DFT results

r²SCAN+D3(BJ) gives ordered Hf$_{0.25}$Zr$_{0.25}$Ti$_{0.5}$S$_2$ (space group P2/m) a S-site bond length averaged over the 3 nearest neighbours of 2.486 Å.
PW91 gives SnGe$_6$Pb (space group P3m1) a mean density of states in a window of roughly ±0.2 eV centred on E$_F$ of 0.113 states/eV per atom.
r²SCAN+rVV10 predicts that ordered Hf$_{0.5}$Ti$_{0.5}$Si$_{0.5}$Ge$_{0.5}$ (space group Pmm2) (remark: doubtful: it includes the strain energy of another functional's geometry) has a formation energy per atom of -0.5 eV/atom.
r2SCAN meta-GGA predicts that InGa$_3$Al$_2$N$_6$ (space group Cm) has a shortest Ga nearest-neighbour distance of 1.902 Å and a longest Ga bond length in the first coordination shell of 2.002 Å.
WC predicts that antiperovskite Ni$_3$ZnC has a calculated energy gap of 0.0 eV.
MACE-MPA-0 (machine-learned potential) gives Mg$_3$GeO$_4$ (space group Cm) (remark: doubtful: it includes the strain energy of another functional's geometry) a formation energy per atom of -2.3 eV/atom.
DFT (PBE) predicts that Pr$_{12}$Ni$_6$Pb (space group Im-3) has a mean atomic volume of 28 Å³/atom.
DFT (PBEsol) gives CsErSe4 (space group P4/nbm) (+0.8% uniaxial strain along [001]) (remark: not the ground state) a mean density of states in a window of roughly ±0.4 eV centred on E$_F$ of 0.886 states/eV per atom, a degree of spin polarisation around E$_F$ of -80.21 %, a max. atomic spin moment m$_s$ of 2.635 μB, a strain energy of 0.380 meV/atom and a uniaxial stress σ (positive in tension) of 0.438 GPa.